Compound & Symmetry & System & Functional & Remark & Result & measured \\
\hline
SnMgY$_2$O$_6$ & P2$_1$/c & spin polarization neglected & r2SCAN+U+rVV10 & - & E$_{form}$ -3.20 eV/atom & - \\
Al$_2$Ru$_3$MnZr$_6$O$_2$ & R$\bar{3}$m & - & r2SCAN & - & E$_{form}$ -1.28 eV/atom & - \\
CdCs$_2$Ge$_4$ & Fddd & - & HSE06 & - & calculated VBM–CBM gap 1.43 eV & - \\
Fe$_{11}$O$_{16}$ & Imma & - & r2SCAN+U & - & calculated VBM–CBM gap 0.60 eV & - \\
SrCsI$_3$ & Pnma & - & r2SCAN & - & shear elastic modulus 8 GPa; Young's modulus 21 GPa & - \\
Bi$_3$LaO$_6$ & Cm & - & r2SCAN+rVV10 & - & calculated VBM–CBM gap 2.92 eV & - \\
ScZrMn3Co & Cmc21 & - & r2SCAN & the magnetic order is undecided & highest magnetic moment on any atom 3.18 μB; magnetization 0.31 T; absolute value of the spin polarization at E$_F$ 3 %; energy of the lowest non-ferromagnetic order relative to the ferromagnetic state -70 meV per magnetic atom & - \\
Ti2VTeSe4 & P1 & - & r2SCAN+rVV10 & - & V/N 21.9 Å³ per atom & - \\
CrNa$_2$F$_4$ & P2$_1$/c & - & r2SCAN+U & the magnetic order is undecided & net magnetization 0.57 μ_B/atom & - \\
Cu$_4$Ag$_3$O$_8$ & P$\bar{1}$ & - & r2SCAN & - & V/N 12.4 Å³ per atom & - \\
BaZnSbTe4 & P21/c & - & r2SCAN+rVV10 & - & ρ 5.75 g/cm³; E$_{hull}$ (compound itself excluded from the hull) 42 meV per atom; cohesion energy 3.17 eV/atom & - \\
FeNi$_2$F$_7$ & P$\bar{1}$ & - & r2SCAN+U & - & E$_{form}$ -2.41 eV/atom & - \\
V$_7$Mg$_9$O$_{16}$ & C2/m & - & r2SCAN+U & - & ρ 4.48 g/cm³; E$_{hull}$ (compound itself excluded from the hull) 1 meV per atom & - \\
Al$_2$PbO$_4$ & Ama2 & - & r2SCAN & - & B$_0$ 74 GPa & - \\
GaCuGeP$_3$ & C2 & - & r2SCAN+rVV10 & - & V/N 18.7 Å³ per atom & - \\
BaCdInBi2 & R-3m & - & r2SCAN & - & ρ 7.11 g/cm³; E$_{hull}$ (compound itself excluded from the hull) 5 meV per atom; cohesion energy 2.56 eV/atom; density of states at the Fermi level 0.03 per eV per atom & - \\
AlMn$_3$Zr$_2$ & R$\bar{3}$m & - & r2SCAN & - & V/N 16.9 Å³ per atom & - \\
ScYF$_6$ & Pmn2$_1$ & - & r2SCAN & - & V/N 11.4 Å³ per atom & - \\
Ta3Co5B2 & P4/mbm & - & r2SCAN & - & calculated VBM–CBM gap 0.00 eV & - \\
InZnPTe & P3m1 & - & r2SCAN+rVV10 & - & net magnetization 0.00 μ_B/atom & - \\
Hg$_2$PoTe & Cmmm & (331) slab & r2SCAN+rVV10 & - & γ$_{surf}$ 0.17 J/m2 & - \\
HgNaKGe & P2$_1$/m & - & r2SCAN+rVV10 & - & net magnetization 0.00 μ_B/atom & - \\
CsCu6F18 & P2/m & - & r2SCAN+U & - & net magnetization 0.00 μ_B/atom & - \\
MgTe & Fm-3m & - & r2SCAN+rVV10 & - & ρ 4.85 g/cm³; cohesion energy 3.15 eV/atom & MgTe (phase not stated): cohesive energy = 571 kJ/mol, or 2.96 eV per atom (heats of formation); MgTe (wurtzite, P63mc): density = 3.85 g/cm³ \\
tetragonal CoGaNbO₆ & P4₂nm & - & r2SCAN+U & - & ρ 5.79 g/cm³; E$_{hull}$ (compound itself excluded from the hull) 123 meV per atom & - \\
CrRuO5 & Imm2 & - & r2SCAN+rVV10 & - & net magnetization 0.00 μ_B/atom & - \\
Be$_2$ZnLi$_2$O$_4$ & Cm & - & r2SCAN & - & calculated min. direct gap 2.66 eV & - \\
monoclinic BaYO(BO₃) & C2 & - & r2SCAN & - & calculated min. direct gap 4.54 eV & - \\
SnFe$_9$ & R$\bar{3}$m & - & r2SCAN & - & calculated VBM–CBM gap 0.00 eV & - \\
Nb2V4O9 & Cc & transition: either & HSE06 fit to orders & - & paramagnetic Curie temperature θ$_p$ by energy-mapping analysis with HSE06 -1835 K & - \\
MgCaO$_2$ & Pmn2$_1$ & - & r2SCAN & - & E$_{form}$ -3.03 eV/atom & - \\
CTeO$_5$ & P$\bar{1}$ & - & r2SCAN+rVV10 & - & calculated VBM–CBM gap 1.11 eV & - \\